According to harmonic transition-state theory on optB88-vdW//rev-vdW-DF2, the reaction Hf(N(CH3)2)(NH3)(Cp)* → Hf(NH3)(Cp)* + N(CH3)2* on Hf/N-terminated HfN(100) (remark: the same calculation in rev-vdW-DF2 missed its lab check on barriers) has a lg(k_fwd/s⁻¹) at 200 °C of 2.9, a lg(k_fwd/s⁻¹) at 300 °C of 4.9, a lg(k_fwd/s⁻¹) at 400 °C of 6.3 and a log10 of the backward rate constant in site⁻¹ s⁻¹ at 300 °C and unit coverages of 6.3.

At the harmonic transition-state theory on optB88-vdW//rev-vdW-DF2 level, the reaction Ru(Me-amd)2(CO)2* → Ru(Me-amd)(CO)2* + Me-amd* on Ru(0001) precovered with 5.0 H per nm² (1.59 nm² cell, Me-amd: N,N'-dimethylacetamidinate) (remark: the same calculation in rev-vdW-DF2 missed its lab check on clean surfaces' barriers; the search may have missed a lower arrangement of the layer; may be too fast, as any rise to the separated fragments isn't counted) shows a lg(k_fwd/s⁻¹) at 200 °C of 9.9, a lg(k_fwd/s⁻¹) at 300 °C of 10.6 and a lg(k_fwd/s⁻¹) at 400 °C of 11.1.

According to harmonic transition-state theory on rev-vdW-DF2, scission of surface-bound RuH2(PF3) into surface-bound RuH2 and PF3 on the Al/Ru termination of RuAl(110) (remark: this method missed its lab check on barriers; a ligand is bound by another atom than usual; the saddle has no imaginary mode on a rigid slab) has a lg(k_fwd/s⁻¹) at 200 °C of 11.9, a lg(k_fwd/s⁻¹) at 300 °C of 12.1 and a lg(k_fwd/s⁻¹) at 400 °C of 12.2.

At the harmonic transition-state theory on RPBE//rev-vdW-DF2 level, the reaction SiN(CH2CH(CH3)(O))(CH3)2* → dmap* + Si* on Ni(111) (dmap: 1-dimethylamino-2-propoxide) shows a lg(k_fwd/s⁻¹) at 200 °C of 11.9, a lg(k_fwd/s⁻¹) at 300 °C of 12.2, a lg(k_fwd/s⁻¹) at 400 °C of 12.4 and a log10 of the backward rate constant in site⁻¹ s⁻¹ at 300 °C and unit coverages of 11.0.

At the harmonic transition-state theory on RPBE//rev-vdW-DF2 level, cyclo[CH2CH2CH2CH2CH]* + * → cyclo[CH2CH2CH2CHCH]* + H* over Rh(100) shows a lg(k_fwd/s⁻¹) at 200 °C of 10.3, a lg(k_fwd/s⁻¹) at 300 °C of 10.7, a lg(k_fwd/s⁻¹) at 400 °C of 11.0 and a log10 of the backward rate constant in site⁻¹ s⁻¹ at 300 °C and unit coverages of 7.4.

According to harmonic transition-state theory on RPBE//rev-vdW-DF2, the reaction Ir(EtCp)(CO)2* → Ir(cyclo[C(CHCH3)CHCHCHCH])(CO)2* + H* on Ir(111) (remark: an adsorbate's ring lies on the surface, and has nearly left its metal) has a lg(k_fwd/s⁻¹) at 200 °C of 8.1, a lg(k_fwd/s⁻¹) at 300 °C of 9.0, a lg(k_fwd/s⁻¹) at 400 °C of 9.7 and a log10 of the backward rate constant in site⁻¹ s⁻¹ at 300 °C and unit coverages of 4.7.

According to harmonic transition-state theory on r²SCAN+rVV10//rev-vdW-DF2, the reaction CH3OH* → CH3* + OH* on Al/Cu-terminated θ-CuAl2(101) (remark: the same calculation in rev-vdW-DF2 missed its lab check on barriers) has a lg(k_fwd/s⁻¹) at 200 °C of 1.2, a lg(k_fwd/s⁻¹) at 300 °C of 3.2, a lg(k_fwd/s⁻¹) at 400 °C of 4.7, a log10 of the backward rate constant in site⁻¹ s⁻¹ at 300 °C and unit coverages of -12.3 and a log₁₀ of the surface reaction probability per collision from the gas phase at 300 °C of -5.9.

At the harmonic transition-state theory on RPBE//rev-vdW-DF2 level, the reaction Zr(CH3O)* → Zr* + CH3O* on Si-terminated ZrSi2(021) (axes c < a < b) (remark: a much lower path may exist) shows a lg(k_fwd/s⁻¹) at 200 °C of -8.8, a lg(k_fwd/s⁻¹) at 300 °C of -5.3, a lg(k_fwd/s⁻¹) at 400 °C of -2.8 and a log10 of the backward rate constant in site⁻¹ s⁻¹ at 300 °C and unit coverages of 2.8.

At the harmonic transition-state theory on r²SCAN+rVV10//rev-vdW-DF2 level, the reaction MoH2Cp2* → MoHCp2* + H* on Si-terminated tetragonal MoSi2(112) precovered with 4.8 I per nm² (1.65 nm² cell) (remark: the same calculation in rev-vdW-DF2 missed its lab check on clean surfaces' barriers; the surface itself rearranges; the layer rearranges into a higher form than its reference, and a lower one may exist; may be too fast, as any rise to the separated fragments isn't counted) shows a lg(k_fwd/s⁻¹) at 200 °C of 6.3, a lg(k_fwd/s⁻¹) at 300 °C of 7.4 and a lg(k_fwd/s⁻¹) at 400 °C of 8.2.

At the harmonic transition-state theory on rev-vdW-DF2 level, the elementary step CH3CH2I* → CH2CH2I* + H* on I-covered Mo(110) with 5.3 preadsorbed I atoms per nm² (1.12 nm² cell) (remark: this method missed its lab check on clean surfaces' barriers; the barrier may be too high, as the path starts above the reactants' lowest state; the saddle is mainly another motion than the bond's breaking; further bonds break past the saddle) shows a lg(k_fwd/s⁻¹) at 200 °C of 7.8, a lg(k_fwd/s⁻¹) at 300 °C of 8.6 and a lg(k_fwd/s⁻¹) at 400 °C of 9.2.

At the harmonic transition-state theory on r²SCAN+rVV10//rev-vdW-DF2 level, CH2* dissociating to CH* + H* on Al/Cu-terminated η2-CuAl(001) (b < c < a) (remark: the same calculation in rev-vdW-DF2 missed its lab check on barriers) shows a lg(k_fwd/s⁻¹) at 200 °C of -0.9, a lg(k_fwd/s⁻¹) at 300 °C of 1.6, a lg(k_fwd/s⁻¹) at 400 °C of 3.3 and a log10 of the backward rate constant in site⁻¹ s⁻¹ at 300 °C and unit coverages of 3.8.

According to harmonic transition-state theory on RPBE//rev-vdW-DF2, the reaction Ti(N(CH3)2)2Cl2* + H* → Ti(N(CH3)2)Cl2* + HN(CH3)2* on Si-terminated C54-TiSi2(111) precovered with 13.9 H per nm² (1.36 nm² cell) (remark: the surface itself rearranges; the layer rearranges into a higher form than its reference, and a lower one may exist; may include a further rebuilding of the surface; the barrier may be too low, as DFT didn't follow the whole path; DFT didn't follow the whole path; may be too fast, as any rise to the separated fragments isn't counted) has a lg(kf/s⁻¹) at 200 °C, site-normalised, unit coverages of -11.9, a lg(kf/s⁻¹) at 300 °C, site-normalised, unit coverages of -7.8 and a lg(kf/s⁻¹) at 400 °C, site-normalised, unit coverages of -4.9.

At the harmonic transition-state theory on r²SCAN+rVV10//rev-vdW-DF2 level, the reaction Co(iPr-amd)2* → Co(CH3CH(CH3)NC(CH2)NCH(CH3)CH3)(iPr-amd)* + H* on Si-terminated CoSi2(111) precovered with 16.1 Si per nm² (1.49 nm² cell, iPr-amd: N,N'-diisopropylacetamidinate) (remark: the same calculation in rev-vdW-DF2 missed its lab check on clean surfaces' barriers; may be too fast, as any rise to the separated fragments isn't counted; may be bound too weakly, as this method favours another spin) shows a lg(k_fwd/s⁻¹) at 200 °C of 2.4, a lg(k_fwd/s⁻¹) at 300 °C of 4.4, a lg(k_fwd/s⁻¹) at 400 °C of 5.7 and a log₁₀ of the surface reaction probability per collision from the gas phase at 300 °C of -5.5.

At the harmonic transition-state theory on RPBE//rev-vdW-DF2 level, the reaction iPr-amd* → CH3CH(CH2)NC(CH3)NCH(CH3)CH3* + H* on Ni/Si-terminated NiSi(010) (axes b < a < c) (iPr-amd: N,N'-diisopropylacetamidinate) (remark: may include a sideways shift of the top layer, which this method favours) shows a lg(k_fwd/s⁻¹) at 200 °C of 1.6, a lg(k_fwd/s⁻¹) at 300 °C of 3.5, a lg(k_fwd/s⁻¹) at 400 °C of 4.8 and a log10 of the backward rate constant in site⁻¹ s⁻¹ at 300 °C and unit coverages of -1.1.

At the harmonic transition-state theory on optB88-vdW//rev-vdW-DF2 level, the reaction Ti(cyclo[CCHCHCHCHCH])(C6H6)* → Ti(C6H6)* + cyclo[CCHCHCHCHCH]* on Si/Ti-terminated Ti5Si3(0001) (remark: the same calculation in rev-vdW-DF2 missed its lab check on barriers; the program warned about an electronic state; a much lower path may exist) shows a lg(k_fwd/s⁻¹) at 200 °C of -2.3, a lg(k_fwd/s⁻¹) at 300 °C of 0.4, a lg(k_fwd/s⁻¹) at 400 °C of 2.3 and a log10 of the backward rate constant in site⁻¹ s⁻¹ at 300 °C and unit coverages of 2.9.

According to harmonic transition-state theory on RPBE//rev-vdW-DF2, the reaction Zr(CH3)2* → Zr(CH2)(CH3)* + H* on Al-terminated D023-ZrAl3(110) (remark: the barrier may be too low, as DFT didn't follow the whole path) has a lg(k_fwd/s⁻¹) at 200 °C of 3.7, a lg(k_fwd/s⁻¹) at 300 °C of 5.3, a lg(k_fwd/s⁻¹) at 400 °C of 6.4 and a log10 of the backward rate constant in site⁻¹ s⁻¹ at 300 °C and unit coverages of 7.1.

At the harmonic transition-state theory on r²SCAN+rVV10//rev-vdW-DF2 level, bond scission in SiHCl3* yielding SiHCl2* + Cl* on Si-terminated NiSi2(111) after adsorption of an additional 15.6 Si atoms nm⁻² (1.15 nm² cell) (remark: the same calculation in rev-vdW-DF2 missed its lab check on clean surfaces' barriers; the saddle is mainly another motion than the bond's breaking) shows a lg(k_fwd/s⁻¹) at 200 °C of 7.1, a lg(k_fwd/s⁻¹) at 300 °C of 8.0, a lg(k_fwd/s⁻¹) at 400 °C of 8.7 and a log₁₀ of the surface reaction probability per collision from the gas phase at 300 °C of -5.1.

According to harmonic transition-state theory on optB88-vdW//rev-vdW-DF2, the reaction H2* → 2 H* on Ru/Si-terminated CsCl-type RuSi(110) precovered with 8.2 Cl per nm² (0.97 nm² cell) (remark: the same calculation in rev-vdW-DF2 missed its lab check on clean surfaces' barriers; the layer rearranges into a higher form than its reference, and a lower one may exist; the layer has a lower arrangement that the search missed; the surface itself rearranges; the search may have missed a lower arrangement of the layer) has a lg(k_fwd/s⁻¹) at 200 °C of 3.8, a lg(k_fwd/s⁻¹) at 300 °C of 5.4 and a lg(k_fwd/s⁻¹) at 400 °C of 6.5.